DFT results

corundum (alumina), $\mathrm{P_{Al}}$, charge +2, atom: Al with 6 O at 1.81 to 2.03 Å, 2.7 Å from the defect
functional: HSE06 ΔSCF on r²SCAN geometries
remark: such values missed their lab check, which had only other elements
ΔBE(Al 2p) vs. defect-free bulk: 1.00 eV

gaseous Si(NCO)3, name: tris(isocyanato)silicon
functional: ωB97X-D3(BJ)
net Hirshfeld charge on the Si atom: 0.52 e
Hirshfeld charge on each isocyanato ligand: -0.17 e
net Hirshfeld spin population at the Si site: 0.68
Hirshfeld spin population on each isocyanato ligand: 0.11

(101) face of α-cristobalite (SiO$_2$) bearing 4.9 single silanols (≡Si–OH) per square nanometre, reaction O-H* + SiMe3(NHSiMe3) → O-SiMe2(NHSiMe3)* + CH4 (first ligand exchange), calculated in a cell of 1.63 square nanometers
functional: HSE06-D3(BJ)//r²SCAN+rVV10 with a CCSD(T) cluster correction
remark: not checked against measurements
binding energy of the reactant to the surface (negative if bound): -1.02 eV
reaction energy from separated reactants to separated products: -2.27 eV
reaction energy ΔE$_r$ before product desorption, referenced to the separated reactants: -2.49 eV
energy cost of releasing the product molecule from the surface into the gas phase: 0.22 eV

Mo (110), bare, bis(cyclopentadienyl)dihydridomolybdenum adsorbed on a full inhibitor layer of butanethiol (bound by BuSH → C4H9S* + ½ H2; 5.9 per nm²), less one molecule per cell,, cell footprint 1.54 nm²
functional: r²SCAN+rVV10
remark: not checked against measurements
molecular adsorption energy (negative if bound): -0.49 eV

Si$_{0.5}$Ge$_{0.5}$(100)-2×1 capped with one H per dimer atom, etch step Cl2(g) → Cl (on a further Si) + Cl (on a further Si), with the surface's Ge-Si and Ge-Si parted (the first reaction of Cl2 near the Ge-Ge back bond of (*Ge)2(*SiH)GeH), simulation cell with a 1.22 nm² cross-section parallel to the surface
functional: transition-state theory on RPBE//r²SCAN+rVV10
remark: r2SCAN+rVV10 missed its lab check on barriers; a lower path may exist; another bond may react more easily; one random arrangement of the alloy; the path was followed in a higher electronic state
log10(rate/s⁻¹) per free site, from the gas at 1 Torr and 25 °C: -5.7
log10(rate/s⁻¹) per free site, from the gas at 1 Torr and 250 °C: -2.1
log10(rate/s⁻¹) per free site, from the gas at 1 Torr and 600 °C: 0.0

diamond cubic Si [Fd-3m], Al on Si's site next to interstitial C, charge 0, spin 1/2, about C2v symmetry, nucleus: Si with 4 Si at 2.36 to 2.37 Å, 4.95 Å from the atom with the most spin, mean of 4 alike
functional: PBEsol on HSE06 geometries
spin-up minus spin-down electron count in the atom's Voronoi cell: 0.003 electrons

InAl$_7$N$_8$ [#8], $\mathrm{Zn_{Al}}$, ordered compound, not a random alloy, Wyckoff site 4b, 4 × N at d$_{avg}$ = 1.90 Å
functional: DFT-HSE06
remark: not checked against measurements
300 K emission peak width (FWHM) for capture of a CBM electron by the 0 charge state: 0.46 eV

atomic H adsorbed on Al-terminated RuAl(100) precovered with 7.4 Al per nm², 1.07 nm² of surface per periodic cell
functional: optB88-vdW//rev-vdW-DF2
remark: the same calculation in rev-vdW-DF2 missed its lab check on clean surfaces
ΔE$_{form}$, H$_2$(g) reference: -0.01 eV
adsorption energy penalty vs. the clean surface (positive = weaker binding): 0.24 eV

an O vacancy with added F near the interface of amorphous HfO2 on amorphous In3GaZn2O8, 0.5 Å into the amorphous In3GaZn2O8 from interface 2
functional: DFT-HSE06
remark: one site in one model; the defect moves or rebonds away from this site; a lower structure may be missing; not checked against measurements
passivation reaction energy referenced to F$_2$ molecules, with the Fermi level at mid-gap of amorphous In$_3$GaZn$_2$O$_8$ (negative = exothermic): -2.47 eV
E$_{reaction}$ (passivation by HF, −1/2 H$_2$) at E$_F$ = E$_{midgap}$ of a-In$_3$GaZn$_2$O$_8$, negative for exothermic: 0.44 eV

amorphous Ga-Zn oxide (Ga:Zn = 5:1), O atom (bonded to 3 Ga; 2.67 Å from the defect) at an O vacancy (charge +2; the missing O was bonded to 1 Ga and 2 Zn; nearest metals Ga at 2.3 Å, Zn at 2.9 Å, Ga at 2.9 Å, Zn at 2.9 Å and Ga at 3.3 Å)
functional: LAK on r²SCAN geometries
remark: such values missed their lab check; a learned potential made the glass
C_Q(¹⁷O): 6.60 MHz

uncharged aqueous species [Co(C$_3$H$_2$O$_4$)(H$_2$O)$_4$], octahedral, quartet, ligand bound by 2 carboxyl O; ligand, in any protonation state: malonate
functional: ωB97M-V/SMD//B3LYP-D4 with no outer waters
minimum Wiberg bond order between Co and a carboxyl O of the ligand: 0.20
largest Wiberg bond index between Co and a carboxyl O of the ligand: 0.21
WBI(Co–OH₂): 0.14

tetragonal (P42/nmc) ZrO2 with Be on 3.12% of the cation sites and compensating vacancies on 1.56% of the O sites, stress-free, one quasi-random Zr31BeO63 cell
functional: DFT-PBEsol
remark: the same calculation in r2SCAN+rVV10 missed its lab check
energy relative to the polar orthorhombic Pca2_1 phase: -6.4 meV per formula unit

amorphous In-Ga-Zn oxide (In:Ga:Zn = 1:3:6), Zn atom (bonded to 4 O at 1.90 to 2.07 Å), defect-free, quenched sample 3
functional: HSE06 on r²SCAN geometries
remark: such values missed their lab check; a learned potential made the glass
zinc-67 quadrupolar coupling C_Q: 22.5 MHz

amorphous In-Zn oxide (In:Zn = 1:3), O atom (neighbours Zn at 1.94 Å (which has 4 O), Zn at 1.94 Å (3 O), Zn at 1.99 Å (4 O), In at 2.13 Å (5 O); 3.09 Å from the defect) at an O vacancy holding one H (charge -1; as H on metal; the missing O was bonded to 1 In and 3 Zn; nearest metals Zn at 1.5 Å, Zn at 1.8 Å, In at 2.0 Å, Zn at 2.5 Å and Zn at 3.1 Å)
functional: LAK on r²SCAN geometries
remark: such values missed their lab check; a learned potential made the glass; it may ionize in a larger cell; metals trap two of the electrons, and in HSE06 such forms are almost never as stable as charge +1
C_Q(¹⁷O): -1.78 MHz
quadrupolar asymmetry parameter η$_Q$: 0.41

wurtzite ZnO [P63mc], vacancy of O, net spin 1 μB at charge +1 and 0 μB at charge 0
functional: DD-r²SCAN
remark: one charge is never the lowest (negative U)
mass-weighted displacement ΔQ between charge states +1 and 0: 5.71 amu^½ Å
maximum ionic displacement between the +1 and 0 charge states: 0.39 Å

F/Ru(0001) with 4.0 F atoms nm⁻² adsorbed on the originally clean surface, simulation cell with a 0.76 nm² cross-section parallel to the surface
functional: r²SCAN+rVV10
avg. Bader partial charge prior to modification, surface Ru binding 1 added F: -0.06 e
final-state mean Bader charge of surface ruthenium bonded to 1 added F: 0.16 e
initial mean bond distance to back-bonded Ru neighbours, intact bonds, for surface Ru that takes up 1 added F: 2.656 Å
mean Ru–Ru back-bond length after modification, intact back bonds of surface Ru bonded to 1 added F: 2.657 Å

β-brass (CuZn) [Pm-3m]
functional: PBEsol + Boltzmann transport with electron-phonon scattering
remark: the same calculation in r2SCAN missed its lab check on Hall coefficients for a constant mean free path
295 K ordinary Hall coeff. (low field, − for electrons, + for holes): 0.095 ×10⁻¹⁰ m³/C
phonon-limited Hall mobility μ$_H$ at 295 K: 2.3 cm2/V·s

monoclinic zirconia [#14], $\mathrm{N_{O}}$, charge 0, spin 1/2, on the O site with 3 Zr at a mean 2.09 Å, about C1 symmetry, nucleus: Zr with 6 O at 2.07 to 2.28 Å and 1 N at 2.12 Å, 2.12 Å from the atom with the most spin
functional: r²SCAN on HSE06 geometries
remark: this charge is never the stable one
⁹¹Zr nuclear quadrupole coupling constant (NQCC): -21.9 MHz
spin-up minus spin-down electron count in the atom's Voronoi cell: 0.002 electrons

disilicon dinitride oxide (Si$_2$N$_2$O) [#36], $\mathrm{Cu_{Si}}$, charge -1, spin 1, about C1 symmetry, nucleus: N with 2 Si at 1.68 to 1.69 Å and 1 Cu at 1.91 Å, 1.91 Å from the atom with the most spin
functional: PBEsol on HSE06 geometries
isotropic hyperfine parameter A$_{iso}$ of ¹⁴N: 19.7 MHz
¹⁴N anisotropic hyperfine constant b (A∥ = a + 2b): 5.16 MHz
¹⁴N NQCC: -2.48 MHz
spin-up minus spin-down electron count in the atom's Voronoi cell: 0.225 electrons

low-density a-InGaZnO$_4$ model with ρ = 5.53 g·cm⁻³, Ga atom (bonded to 4 O at 1.81 to 1.89 Å), sample 7, generated by quenching, no defect introduced
functional: DFT-r2SCAN
remark: such values missed their lab check; a learned potential made the glass
⁷¹Ga quadrupolar coupling constant C_Q: -13.8 MHz
quadrupolar asymmetry parameter η$_Q$: 0.59

gas-phase dissociation BBr3(NCMe)⁺ → BBr2(NCMe)⁺ + Br, NCMe: acetonitrile
functional: ωB97M-V//ωB97X-D3(BJ)
remark: not checked against measurements
ΔE$_{diss}$(0 K): 0.41 eV

aqueous oxidation of the Ge-Si bond of GeH2(SiH3)-SiH3 (a cluster model of SiGe) by peracetic acid with HF, +3 explicit H2O, [preassociated etchant] = 1 M, one-step oxidation
functional: ωB97M-V/SMD//B3LYP-D4
remark: this method missed its lab check; the change with temperature is unreliable; ωB97M-V's barriers for Ge and SiGe are far above those from measured etch rates
activation free energy at 80 °C (largest rise from the reactants or any earlier minimum): 120.5 kJ mol⁻¹
decadic logarithm of the Eyring–Polanyi rate per bond in s⁻¹ at 80 °C with the pre-formed etchant complex at 1 mol dm⁻³: -5.0

magnesium- and hafnium-codoped wurtzite AlN, with 16.7% and 16.7% of cation sites occupied, respectively, (0001) film, equibiaxial strain +2%, one SQS realization (Al$_{32}$Mg$_8$Hf$_8$N$_{48}$), single polarization domain
functional: r²SCAN+rVV10
remark: not checked against measurements
elastic constant C$_{11}$: 293 GPa
elastic constant C$_{12}$: 126 GPa
elastic constant C$_{13}$: 121 GPa
elastic constant C$_{33}$: 178 GPa
elastic constant C$_{44}$: 113 GPa

interstitial La in a-SiOₓ with stoichiometry parameter x = 1.5, charge state 0, averaged over the lowest-energy site in each cell
functional: DFT-r2SCAN
remark: the glass is a bond-switching model
total magnetic moment: 1 Bohr magnetons